DFT results

- elemental silicon, nearest-neighbor Sb_Si–Au_Si pair, charge 0, spin 1, about C3v symmetry, nucleus: Si with 4 Si at 2.36 Å, 7.69 Å from the atom with the most spin, mean of 6 alike: HSE06 (remark: the ground state is unsure; the isotropic part lacks core polarization) ²⁹Si principal hyperfine coupling constant (smallest in magnitude) -2.71 MHz, ²⁹Si hyperfine parameter A2 (principal values ordered by magnitude) -2.84 MHz, silicon-29 hyperfine interaction along the principal axis of strongest coupling -5.68 MHz
- 4H-carborundum, nearest-neighbor P_Si–B_C pair, 4H polytype, charge +1, spin 1/2, on the quasi-cubic site of C and the quasi-cubic site of Si, about C1 symmetry, nucleus: Si with 4 C at 1.88 to 1.91 Å, 4.78 Å from the atom with the most spin, mean of 2 alike: HSE06 (remark: rough, as it's sensitive to the k-mesh; the isotropic part lacks core polarization) ²⁹Si principal hyperfine coupling constant (smallest in magnitude) 3.79 MHz, ²⁹Si hyperfine parameter A2 (principal values ordered by magnitude) 13.9 MHz, silicon-29 hyperfine interaction along the principal axis of strongest coupling 14.5 MHz